Simulation summary

crystal; system; method; remark; result
amorphous Ga-Zn mixed oxide with a molar Ga-to-Zn ratio of 1:5; "O atom (bonded to 4 Zn; 3.14 Å from the defect) at an O vacancy holding one H (charge -1; as H on metal; the missing O was bonded to 4 Zn; nearest metals Zn at 1.8 Å, Zn at 1.8 Å, Zn at 2.2 Å, Zn at 2.7 Å and Zn at 3.3 Å)"; DFT-r2SCAN; "not checked against measurements; a learned potential made the glass; metals trap two of the electrons, and in HSE06 such forms are almost never as stable as charge +1; without the cell's charged background, about 0.2 eV higher per unit of positive charge; with the core hole its sign may differ"; "initial-state contribution to the O 1s binding energy shift from the average over O atoms in the defect-free film 0.25 eV; O 1s binding energy shift without final-state effects, relative to the same atom in the absence of the defect 0.12 eV"
amorphous In-Ga-Zn oxide (In:Ga:Zn = 1:3:2); O atom (bonded to 2 Ga and 1 Zn at 1.83 to 1.95 Å), defect-free, quenched sample 3; HSE06 on r2SCAN geometries; "such values missed their lab check; a learned potential made the glass"; ¹⁷O C_Q 5.36 MHz
amorphous 4:2:3 indium-gallium-zinc oxide; "O atom (bonded to 2 In and 1 Zn; 2.76 Å from the defect) at an O vacancy holding two H (charge +2; as one H on metal and a hydroxyl; the missing O was bonded to 4 In; nearest metals In at 2.1 Å, In at 2.3 Å, In at 2.6 Å, In at 2.6 Å and In at 3.3 Å)"; DFT-r2SCAN; "not checked against measurements; a learned potential made the glass; without the cell's charged background, about 0.2 eV higher per unit of positive charge; with the core hole its sign may differ"; "initial-state contribution to the O 1s binding energy shift from the average over O atoms in the defect-free film 0.00 eV; O 1s binding energy shift without final-state effects, relative to the same atom in the absence of the defect 0.64 eV"
amorphous HfO2 capacitor with TiN(001) electrodes and 5.2 excess O atoms per nm²; "Hf atom (bonded to 5 O at 1.99 to 2.09 Å; 3.5 Å into the amorphous HfO2 from the electrode's outer plane) in a stack"; LAK ΔSCF on r2SCAN geometries; "atoms' shifts narrowly missed their lab check; one small model of the interface; the stack has a lower, rebuilt form; the shift's zero is unsure by a few tenths of an eV; the frozen core made Hf's shifts 21% too large in test molecules"; Hf 4f XPS chemical shift referenced to the average binding energy of amorphous HfO2 sites 3 to 5.5 Å from the metal 0.02 eV